DFT results

DFT-PBEsol predicts that Al substituting for Si (Al_Si) (site 5 of 7) in GeSi15 (R3) (1 in every 30 substituted) (remark: doubtful) has a D(E) averaged from about 0.4 eV below to about 0.4 eV above E_F of 0.156 states/eV per atom. OFR2 gives a neutral Al vacancy in Sc3AlN2 (P63/mmc) (48-atom cell) a D(E) averaged from about 0.4 eV below to about 0.4 eV above E_F of 0.363 states/eV per atom. DFT-HSE06 gives Bi substituting for Sb (Bi_Sb) in AlInPSb (P3m1) (5.56% Bi doping) a D(E) averaged from about 0.4 eV below to about 0.4 eV above E_F of 0.038 states/eV per atom. AM05 predicts that Al substituting for Ga in MgPt5Ga (P4/mmm) (1 in 4) has a D(E) averaged from about 0.4 eV below to about 0.4 eV above E_F of 0.768 states/eV per atom. r²SCAN+rVV10 predicts that Ir substituting for Co in ScHfRuCo (F-43m) (1 in 8) (remark: doubtful: the cells may be in different spin or electronic states, so their differences needn't come from the stated change) has a D(E) averaged from about 0.4 eV below to about 0.4 eV above E_F of 0.353 states/eV per atom and a total spin magnetic moment of the cell of 3.006 μB. DFT-PBEsol gives Lu substituting for Sc (Lu_Sc) (next to 1 In, 12 Ni and 3 Sc) in InNi8Sc3 (P3m1) (11.1% Lu doping) a D(E) averaged from about 0.4 eV below to about 0.4 eV above E_F of 0.839 states/eV per atom. DFT-HSE06 predicts that a neutral vacant Ni site (Va_Ni) in Ni2ScP2 (P-3m1) (30-atom host supercell) has a D(E) averaged from about 0.4 eV below to about 0.4 eV above E_F of 0.533 states/eV per atom. r²SCAN+rVV10 predicts that neutral antisite Ni on the Ti sublattice (Ni_Ti) (next to 5 Ge) in Ni3NbTi4Ge4 (Pm) (24-atom host supercell) has a D(E) averaged from about 0.4 eV below to about 0.4 eV above E_F of 0.696 states/eV per atom. DFT-PBEsol gives Pb substituting for Sn (Pb_Sn) in SnGa2Sc5 (Fmmm) (1 in every 4 substituted) a D(E) averaged from about 0.4 eV below to about 0.4 eV above E_F of 1.093 states/eV per atom. DFT (LDA) predicts that a neutral Zr-on-Te antisite (site 2 of 2) in Zr2Te (C2/m) (36-atom cell) has a D(E) averaged from about 0.4 eV below to about 0.4 eV above E_F of 0.941 states/eV per atom. DFT (LDA) gives Bi2AgPtO6 (R3) a D(E) averaged from about 0.4 eV below to about 0.4 eV above E_F of 0.314 states/eV per atom. DFT-HSE06 predicts that Mn substituting for Al (site 2 of 2) in D022 VAl3 (I4/mmm) (1 in 27) has a D(E) averaged from about 0.4 eV below to about 0.4 eV above E_F of 0.161 states/eV per atom, an electron spin polarization in an energy window around E_F of -52.69 %, a total spin magnetic moment of the cell of 6.405 μB and a largest local spin magnetic moment μ_spin of 3.995 μB.